First-principles data

unmodified WO3(001) in the monoclinic phase, ordered monolayer of the phosphonic acid C12H11O3P (R-PO(OH)2 → RPO3H* + H*, R = biphenyl-4-yl, H* on a surface anion), 3.69 molecules/nm², 2 per cell; rev-vdW-DF2 (remark: this kind of calculation missed its lab check; such changes were mostly too negative; protons moved, so the layer isn't quite the equation's product); surface-dipole contribution to the work function change on coating (vacuum-level step, no band bending): -2.20 eV
hydroxylated monoclinic ZrO2(-111), with 4.5 bridging OH per nm², H2O adsorbed on a full inhibitor layer of butanal (bound by butanal + H* → C4H9O*; 3.0 per nm²), 1.33 nm² cell; transition-state theory on HSE06-D3(BJ)//r2SCAN+rVV10 (remark: r2SCAN+rVV10 missed its lab check on layers' densities and losses); Arrhenius activation energy Ea,des for desorption of the intact molecule, T = 250 °C: 1.11 eV; lg(k_des/s⁻¹), molecular desorption, T = 150 °C: 3.6; lg(k_des/s⁻¹), molecular desorption, T = 250 °C: 6.1; lg(k_des/s⁻¹), molecular desorption, T = 350 °C: 7.8; lg(k_des/s⁻¹), molecular desorption, T = 450 °C: 9.0
CH3CH(CH3)NCCHNC(CH3)CH3 on Co/Si-terminated CoSi(100); rev-vdW-DF2; change in zero-point energy upon adsorption: 0.05 eV; net charge of the adsorbed species by Bader analysis: -1.57 e; work function change upon adsorption at one adsorbate per 1.56 nm²: -0.80 eV; wavenumber of the stiffest harmonic adsorbate mode: 3086 1/cm
the reaction CH3C(C)N* → CH3CC* + N* on Co(0001); harmonic transition-state theory on r2SCAN+rVV10//rev-vdW-DF2 (remark: the same calculation in rev-vdW-DF2 missed its lab check on barriers); log10 kf(200 °C) in s⁻¹: 2.4; log10 kf(300 °C) in s⁻¹: 4.3; log10 kf(400 °C) in s⁻¹: 5.7; log10 kb (s⁻¹ per site, unit coverages) at 300 °C: 3.0
the aqueous equilibrium [HfCl2(OH)2(H2O)2] ⇌ [HfCl2(OH)3(H2O)]⁻ + H⁺; r2SCAN-D4/SMD//B3LYP-D4 with no outer waters and a literature proton hydration energy (remark: the same calculation in ωB97M-V/SMD missed its lab check; the method's mean absolute error on like measurements is 4.0 log units); pKa value at 25 °C: 4.0
an As dangling bond (backed by two Ga and one In) near the interface of Al2O3 on In0.5Ga0.5As(110), 1.1 Å into the In0.5Ga0.5As from interface 2, the lower (110) face of In0.5Ga0.5As against Al2O3, total charge +1, reaction: As-H + H in a bond of the channel → bare As + H2; r2SCAN (remark: one path at one site in one model; the bonds that change differ from those named; the products have a lower arrangement; only H's modes are counted; not checked against measurements); zero-point vibrational energy (ZPVE) correction to the forward barrier height, with H: -0.060 eV; change in forward barrier height due to zero-point energy, deuterated: -0.042 eV; ΔZPE‡_rev (H): -0.093 eV; zero-point correction to the reverse barrier with deuterium: -0.066 eV; ΔZPE of reaction for H: 0.033 eV; ZPE correction to the reaction energy (D): 0.023 eV
Li2CuSn2 in I41/amd, No. 141, relaxed using the r2SCAN functional; r2SCAN + spin-orbit coupling + Boltzmann transport with a constant mean free path (remark: the same calculation in r2SCAN missed its lab check); normal Hall coefficient at 295 K (low field along a, negative for n-type conduction): 6.35 ×10⁻¹⁰ m³/C; low-field ordinary Hall coefficient RH at 295 K for B ∥ c: 2.11 ×10⁻¹⁰ m³/C; ordinary RH at 295 K (low-field limit, directional average, negative if electron-like): 4.94 ×10⁻¹⁰ m³/C
dissociation of adsorbed CH3 into adsorbed CH2 and H on Mo(110); harmonic transition-state theory on optB88-vdW//rev-vdW-DF2 (remark: the same calculation in rev-vdW-DF2 missed its lab check on barriers); log10 kf(200 °C) in s⁻¹: 7.1; log10 kf(300 °C) in s⁻¹: 8.2; log10 kf(400 °C) in s⁻¹: 8.9; log10 kb (s⁻¹ per site, unit coverages) at 300 °C: 4.6
wurtzite GaN with 25% Sr and 25% Ge on the cation sublattice, σ = 0, single SQS configuration, Ga24Sr12Ge12N48; r2SCAN+rVV10 (remark: the same calculation in HSE06 missed its lab check); computed band gap (counting any defect levels): 0.52 eV
gaseous V(OMe)4⁻, triplet, anion of: tetramethoxovanadium; r2SCAN-D4//ωB97X-D3(BJ) (remark: the singlet is spin-contaminated, so the true gap is probably about twice this); triplet-to-singlet electronic energy change: 0.64 eV
anatase titania in I41/amd, No. 141, vacant Ti site, charge -1, spin 1/2, about Cs symmetry, nucleus: O with 2 Ti at 1.79 to 1.82 Å, 2.62 Å from the atom with the most spin, mean of 2 alike; DD-PBE0 on HSE06 geometries (remark: this charge is never the stable one; the state is in doubt); a_iso(¹⁷O): -5.29 MHz; oxygen-17 anisotropic hyperfine constant b, defined by A∥ = a + 2b: -1.54 MHz; ¹⁷O quadrupolar coupling constant CQ: -0.85 MHz; spin density integrated over the atom's Voronoi cell: 0.008 electrons
gaseous BCl2(OtBu), name: (tert-butoxy)dichloroborane; PBE0-D3(BJ)//ωB97X-D3(BJ) (remark: not checked against measurements; the ion is at best metastable); vertical detachment energy (VDE) of the anion: 1.41 eV
the gas-phase ligand exchange InCl3 + SiH2Cl2 → InHCl2 + SiHCl3; transition-state theory with Eckart tunneling on PBE0-D3(BJ)//ωB97X-D3(BJ) (remark: not checked against measurements); log₁₀ of the second-order rate constant (cm³ molecule⁻¹ s⁻¹) in the infinite-pressure limit at 100 °C: -23.2; log₁₀ of the second-order rate constant (cm³ molecule⁻¹ s⁻¹) in the infinite-pressure limit at 200 °C: -21.4; log₁₀ of the second-order rate constant (cm³ molecule⁻¹ s⁻¹) in the infinite-pressure limit at 300 °C: -20.2; log₁₀ of the second-order rate constant (cm³ molecule⁻¹ s⁻¹) in the infinite-pressure limit at 400 °C: -19.4
bare α-Al2O3(0001), O atom (bonded to C, and to Al of the surface; one of 2 alike) of intact adsorbed CO2, coverage 0.73 per nm²; PBEsol ΔSCF on r2SCAN+rVV10 geometries (remark: not checked against measurements); ΔBE(O 1s) vs. O bonded to C in CO2(g): -3.19 eV
non-crystalline SiO2 carrying 4.1 Si-CH3 terminations per nm² of surface, Hf atom (bonded to 4 O, and to O of the surface) of intact adsorbed Hf(OMe)4, areal coverage of 0.69 per square nanometer; HSE06 ΔSCF on r2SCAN+rVV10 geometries (remark: not checked against measurements; one small patch, and a learned potential made the glass; less sure for a transition metal in a compound); core-level Hf 4f7/2 binding-energy shift (relative to Hf bonded to 4 O in gaseous Hf(OMe)4): -0.05 eV
(0001) face of beta-Si3N4 carrying 6.0 silicon-hydrogen bonds and 6.0 NH groups per square nanometre, reaction N-H* + RuO4 → N-RuO3(OH)*, 1.50 nm² surface unit cell; rev-vdW-DF2//r2SCAN+rVV10 (remark: not checked against measurements); reaction energy with the products still adsorbed, referenced to the separated reactants: 0.88 eV
Hf(NH2)I2 on Hf/N-terminated HfN(100); rev-vdW-DF2; minimum adsorbate–surface Hf–N distance: 2.08 Å; minimum Hf(ads)-Hf(surf) bond distance: 3.08 Å; minimum adsorbate–surface I–Hf distance: 3.00 Å; minimum adsorbate–surface N–Hf distance: 2.29 Å; length of the longest Hf-I bond within the adsorbed species: 3.00 Å; intra-adsorbate Hf–N bond length: 2.17 Å
amorphous In-Ga-Zn oxide (In:Ga:Zn = 3:1:1), O atom (bonded to 3 In; 2.52 Å from the defect) at an O vacancy holding one H (charge -1; as H on metal; the missing O was bonded to 3 In and 1 Ga; nearest metals Ga at 1.4 Å, In at 2.0 Å, In at 2.5 Å, In at 3.6 Å and Ga at 3.9 Å); r2SCAN (remark: such values missed their lab check; a learned potential made the glass; metals trap two of the electrons, and in HSE06 such forms are almost never as stable as charge +1); NQCC C_Q for ¹⁷O: 4.59 MHz; quadrupolar asymmetry parameter ηQ: 0.66
TiSi2 in Fddd, Fe migration by the vacancy mechanism, on Ti's site, paired with a vacancy of Ti, axes a < b < c; optB86b-vdW on r2SCAN geometries; Fe magnetic moment at the saddle point: 0.0 μ_B
amorphous mixed oxide of indium, gallium and zinc in the atomic proportions 5:1:6, H atom (of a hydroxyl; nearest O at 1.014 and 1.59 Å; its O has Zn at 2.02 Å (which has 4 O), In at 2.13 Å (5 O), In at 2.52 Å (6 O)) at interstitial H (charge +1; as a hydroxyl; nearest metals Zn at 2.5 Å, In at 2.5 Å, Ga at 2.6 Å, Zn at 2.7 Å and Zn at 3.0 Å); r2SCAN (remark: such values missed their lab check, which had only other elements; a learned potential made the glass; includes a lasting rearrangement of the glass); ²H quadrupole coupling constant C_Q: 0.161 MHz; quadrupolar asymmetry parameter ηQ: 0.07
gas-phase dissociation TiCpCl3⁺ → TiCpCl2 + Cl⁺; ωB97M-V//ωB97X-D3(BJ) (remark: not checked against measurements); dissociation energy (T = 0 K): 7.05 eV
3C-SiC (F-43m) with Al on 3.7% of the Si sites (1.8×10²¹ cm⁻³), periodic array of neutral dopants, at the undoped r2SCAN lattice, no spin-orbit coupling; r2SCAN (remark: the same calculation in HSE06 missed its lab check); computed doping-induced band gap change between the host-like band edges: -0.046 eV
H-loss channel forming CF3CF⁻ in DEA to gaseous CF3CHF, parent molecule: 1,2,2,2-tetrafluoroethyl radical; PBE0-D3(BJ)//ωB97X-D3(BJ) (remark: not checked against measurements); thermochemical threshold at 0 K: 2.36 eV
Mn at the (11-22)[1-100] symmetric tilt grain boundary in hcp Ru, substituting for Ru, 4.23 solute atoms per nm²; PBEsol; Mn solute magnetic moment: 2.26 μ_B
ThCr2Si2-type SrCo2Si2, relaxed using the r2SCAN functional; HSE06; Fermi velocity averaged over the Fermi surface: 7.41 ×10⁵ m/s
sp²-bonded amorphous phase of BN, one He atom, most favorable site in one cell, center to nearest glass atom 2.9 Å before insertion, shortest contact after insertion 2.90 Å for He–B; r2SCAN+rVV10 (remark: not checked against measurements; the glass is a bond-switching model); E(host + dissolved gas) − E(host) − E(free gas): -0.04 eV; E_sol(with ZPE) − E_sol(without ZPE): 0.02 eV
monoclinic HfO2 in P21/c, Mo on Hf's site, charge +1, spin 1/2, about C1 symmetry, nucleus: O with 1 Mo at 1.89 Å and 2 Hf at 2.16 to 2.20 Å, 1.89 Å from the atom with the most spin; r2SCAN on HSE06 geometries (remark: in a test radical the isotropic part was over 25% off the all-electron value); a_iso(¹⁷O): 0.29 MHz; oxygen-17 anisotropic hyperfine constant b, defined by A∥ = a + 2b: -7.25 MHz
In2O3 in the amorphous phase, O atom (neighbours In at 2.12 Å (which has 6 O), In at 2.12 Å (5 O), In at 2.19 Å (5 O)), undefected host, quenched structure no. 1, broadening width 1 eV, energies corrected to reproduce the experimental peak in ZnO; r2SCAN with half a core hole (remark: such values missed their lab check; a learned potential made the glass); oxygen K-edge photoabsorption onset (defined by σ reaching 0.25 Mb): 531.10 eV; E_centroid (O K-edge XAS, 528–548 eV): 538.12 eV; position of the 1st of 2 absorption peaks at the O K edge: 533.6 eV; energy of the 2nd of 2 peaks in the O K-edge XANES: 538.6 eV
isolated V⁰–Ag⁰ atom pair, lowest unrestricted SCF solution located; scalar-relativistic r2SCAN; N↑ − N↓ at 0.25 Å separation: 2; N↑ − N↓ at 0.3 Å separation: 0.00; N↑ − N↓ at 0.35 Å separation: 0.00; N↑ − N↓ at 0.4 Å separation: 2; N↑ − N↓ at 0.45 Å separation: 2; N↑ − N↓ at 0.5 Å separation: 2
Ca-substituted polar orthorhombic Hf0.5Zr0.5O2 with Ca on 6.25% of cation sites and 3.12% of the O sites vacant to compensate it, (111) film, -2% epitaxial strain, one Hf15Zr15Ca2O62 SQS supercell; r2SCAN+rVV10 (remark: not checked against measurements); computed band gap (counting any defect levels): 3.98 eV
TaN(001)/a-HfO2/TaN(001) stack; PBEsol (remark: one small model of the interface); areal density of electrons transferred to the electrode (Bader): -1.05 per nm²
Hf0.5Zr0.5O2:Ti (6.25 cat%) in the monoclinic P21/c phase, in-plane lattice fixed to the polar phase's (001) plane at +3% biaxial strain, most stable orientation of this phase, one Hf15Zr15Ti2O64 special quasirandom structure; r2SCAN+rVV10; mass density: 7.672 g/cc; effective polar vibrational mode frequency: 332 1/cm